compound  symmetry  method  result
GaZnAu2Ba  I-4m2, tetragonal  r²SCAN  DOS at the Fermi level (SOC included) 0.42 per eV per atom
InNi9La2  Cmmm, orthorhombic  r²SCAN  bulk modulus 135 GPa
BaOsO5  Imm2  r²SCAN  VB1–VB2 splitting 1.01 eV
NiMg  P63/mmc, hexagonal  r²SCAN  spectral extent of optical hyperbolicity 0.00 eV; absorptive part ε_2 of the interband dielectric function averaged from 800 to 2500 nm 38
ordered Sr0.5Ca0.5MoO4  I-4m2, tetragonal  r²SCAN  mean net atomic charge of Sr from Bader analysis 1.68 e; mean net atomic charge of Ca from Bader analysis 1.68 e; mean net atomic charge of Mo from Bader analysis 2.70 e; mean net atomic charge of O from Bader analysis -1.10 e
EuTiO3  Pm-3m  r²SCAN  average Bader volume per Eu atom 16.6 Å³; average Bader volume per Ti atom 6.7 Å³; average Bader volume per O atom 12.0 Å³
CaMgPt  Pnma  r²SCAN  shear modulus 29.8 GPa; Young's modulus 78.1 GPa; Poisson ratio 0.31; density 6.64 g/cm^3; bulk modulus (K) 67.9 GPa; Ranganathan–Ostoja-Starzewski anisotropy index 0.30
Fe5MnHf6  Immm, orthorhombic  r²SCAN  EFG tensor eigenvalue V_zz for Mn -0.51 ×10²¹ V/m²; η of the EFG at Mn 0.19; magnitude of the Mn quadrupole coupling constant 4.05 MHz; position of the highest-frequency peak in the manganese NQR spectrum 1.21 MHz
SnZnCa  Pnma, orthorhombic  r²SCAN  g(E_F) 0.18 per eV per atom
Li3Pr2B3O9  P21/c, monoclinic  r²SCAN  formation enthalpy -2.92 eV/atom
VTl3Br7  C2, monoclinic  HSE06  calculated E_g^dir 0.71 eV
infinite-layer CuSrO2  P4/mmm, tetragonal  r²SCAN  effective hole mass parallel to the ab plane 0.31 m₀